Calculated properties

- Y₃Sc₅S₈ (R3̄m), scandium-site bismuth (Bi_Sc) (site 1 of 3), 1 in 10: DFT (r2SCAN) near-Fermi-level density of states (DOS, window half-width ≈ 0.4 eV) 0.428 states/eV per atom
- Mg7Au (Fm-3m): hybrid DFT (HSE06) (remark: doubtful) near-Fermi-level density of states (DOS, window half-width ≈ 0.4 eV) 0.446 states/eV per atom
- manganese gallium nitride (R3̄m): DFT (PBEsol) (remark: doubtful: the average over energy may be far from the value at the Fermi level itself, and can even change the other way) near-Fermi-level density of states (DOS, window half-width ≈ 0.4 eV) 0.768 states/eV per atom, spin polarization near the Fermi level -14.83 %
- Nb₃S₄ (P6₃/m), niobium-site vanadium, 1 in 12: TM near-Fermi-level density of states (DOS, window half-width ≈ 0.4 eV) 0.451 states/eV per atom
- Ta₃Sn (Pm3̄n), tin-site vanadium, 1 in 8: r2SCAN-L near-Fermi-level density of states (DOS, window half-width ≈ 0.4 eV) 0.935 states/eV per atom
- ScNiSn (P6̄2m): DFT (r2SCAN) near-Fermi-level density of states (DOS, window half-width ≈ 0.4 eV) 0.367 states/eV per atom
- indium bismuthide (P4/nmm): hybrid DFT (HSE06) near-Fermi-level density of states (DOS, window half-width ≈ 0.4 eV) 0.233 states/eV per atom
- WRu₃CoSi₅ (P4mm), ruthenium-site iron (Fe_Ru) (next to 1 Co, 4 Ru, 8 Si and 1 W), 1 in 12: HISS near-Fermi-level density of states (DOS, window half-width ≈ 0.4 eV) 0.320 states/eV per atom
- In10Sn4Bi (I4/m): OFR2 near-Fermi-level density of states (DOS, window half-width ≈ 0.4 eV) 0.418 states/eV per atom
- MgNi2Cu3 (C2/m), Co substituting for Cu, 1 in 18: DFT (PBEsol) near-Fermi-level density of states (DOS, window half-width ≈ 0.4 eV) 0.720 states/eV per atom, spin polarization near the Fermi level -12.74 %, total spin magnetic moment of the cell 1.899 μ_B, largest single-site spin moment (m_max) 1.034 μ_B
- Cd4Pt4SiGe3 (Pm): r2SCAN+rVV10 near-Fermi-level density of states (DOS, window half-width ≈ 0.4 eV) 0.305 states/eV per atom
- Ga₃Al₂P₂Sb₃ (R3m): r2SCAN+SOC (remark: doubtful: the average over energy may be far from the value at the Fermi level itself, and can even change the other way) near-Fermi-level density of states (DOS, window half-width ≈ 0.4 eV) 0.026 states/eV per atom